DFT results

At the r2SCAN+rVV10 level, the ligand transfer F* + Si(CH3)3(OCH3) → OCH3* + SiF(CH3)3, which hands OCH3 to a top Si atom (originally bonded to 3 O and 1 F) on (101) surface of α-cristobalite SiO2 with 4.9 F/nm² (1.63 nm² slab cell) (remark: not checked against measurements) shows an E_ads before reaction (negative = bound) of -0.46 eV, a ΔE (separated reactants → separated products) of -0.27 eV, a ΔE from separated reactants to adsorbed products, prior to desorption of -0.61 eV and an E_des(product) of 0.34 eV.
At the HSE06-D3(BJ)//r2SCAN+rVV10 level, the reaction O-H* + SiH2(NMe2)2 → O-SiH2(NMe2)* + HNMe2 (first ligand exchange) on hydroxylated α-Al2O3(0001), with 15.3 bridging OH per nm² (A_cell = 1.37 nm²) (remark: not checked against measurements) shows an adsorption energy E_ads of the reactant (negative = exothermic) of -0.75 eV, a reaction energy with reactants and products at infinite separation of -0.72 eV, a reaction energy at the best site found, after byproduct desorption and relative to the separated reactants of -1.07 eV, a reaction energy ΔEr before product desorption, referenced to the separated reactants of -1.40 eV and a ΔE_des (gaseous product) of 0.68 eV.
At the rev-vdW-DF2//r2SCAN+rVV10 level, the etch step (*O)(*Si)(*SiCl)SiCl + Cl(g) → (*O)(*SiCl)SiCl2 + *Si• (Cl• breaking the Si-Si back bond; O inserted in one of its back bonds) on (2×1)-reconstructed Si(100) carrying one Cl on every dimer atom (1.18 nm² slab cell) (remark: not checked against measurements; without the halogen atom's spin-orbit coupling) shows an E_ads before reaction (negative = bound) of -0.39 eV and an energy of reaction, separated reactants to product of -2.02 eV.
At the rev-vdW-DF2//r2SCAN+rVV10 level, the etch step (*Ge)3Ge(CH3) + HCl(g) → (*Ge)2GeCl(CH3) + *GeH (HCl breaking the Ge-Ge back bond) on Ge(111) terminated with one H per outermost Ge atom (1.25 nm² slab cell) (remark: not checked against measurements) shows an E_ads before reaction (negative = bound) of -0.16 eV and an energy of reaction, separated reactants to product of 0.48 eV.
At the r2SCAN+rVV10 level, the ligand transfer F* + SiCl4 → Cl* + SiFCl3, which hands Cl to a top Ga atom (originally bonded to 5 F; already with 1 Cl in place of as many F) on fivefold site of GaF3(01-12) (2.01 nm² slab cell) (remark: not checked against measurements) shows an E_ads before reaction (negative = bound) of -0.63 eV.
According to HSE06-D3(BJ)//r2SCAN+rVV10, the reaction Ga-N-H* + Ti(NMe2)4 → Ga-N-Ti(NMe2)3* + HNMe2 (next cycle's ligand exchange; following N-H* + GaMe3 → N-GaMe2* + CH4 and then N-GaMe2* + NH3 → N-GaMe(NH2)* + CH4 and then N-GaMe(NH2)* + NH3 → N-Ga(NH2)2* + CH4; the grafted Ga is bonded to one N and one NH2 of the surface) on β-Si3N4(0001) (NH2: 6.0/nm², NH: 6.0/nm²) (A_cell = 1.50 nm²) (remark: not checked against measurements) has an adsorption energy E_ads of the reactant (negative = exothermic) of -0.89 eV, a reaction energy with reactants and products at infinite separation of -0.39 eV, a reaction energy at the best site found, after byproduct desorption and relative to the separated reactants of -0.72 eV, a reaction energy ΔEr before product desorption, referenced to the separated reactants of -0.63 eV and a ΔE_des (gaseous product) of 0.24 eV.
According to r2SCAN+rVV10, the reaction NH3 → NH2* + H* (dissociative adsorption) on adsorbate-free Cu(100) (in-plane supercell area 1.01 nm²) (remark: not checked against measurements) has an E_ads before reaction (negative = bound) of -0.89 eV, a product energy referenced to the separated reactants of -0.65 eV and an energy of the product at the best site found, relative to the separated reactants of -0.70 eV.
According to HSE06-D3(BJ)//r2SCAN+rVV10, the ligand transfer Cl* + Zn(CH3)2 → CH3* + ZnCl(CH3), which hands CH3 to a top Hf atom (originally bonded to 4 O and 3 Cl) on Cl-covered monoclinic HfO2(-111), 9.2 Cl atoms/nm² (1.31 nm² slab cell) (remark: not checked against measurements; includes the strain of a crowded layer) has an E_ads before reaction (negative = bound) of -0.48 eV and a ΔE (separated reactants → separated products, most stable surface structure found) of 0.47 eV.
At the rev-vdW-DF2//r2SCAN+rVV10 level, the ligand transfer F* + Hhfac → hfac* + HF, which hands hfac to a top Al atom (originally bonded to 5 F) on (11-20) face of alpha-AlF3 (1.39 nm² slab cell) (remark: not checked against measurements) shows an E_ads before reaction (negative = bound) of -1.51 eV, a ΔE (separated reactants → separated products) of -1.00 eV and a ΔE from separated reactants to adsorbed products, prior to desorption of -0.57 eV.
At the HSE06-D3(BJ)//r2SCAN+rVV10 level, the reaction AlMe3 → AlMe2* + Me* (dissociative adsorption) on bare anatase TiO2(101) (1.16 nm² cell) (remark: not checked against measurements) shows an adsorption energy E_ads of the reactant (negative = exothermic) of -1.78 eV, a final-state energy referenced to the separated reactants of -1.94 eV and a reaction energy referenced to the separated reactants, for the most favourable site found of -2.07 eV.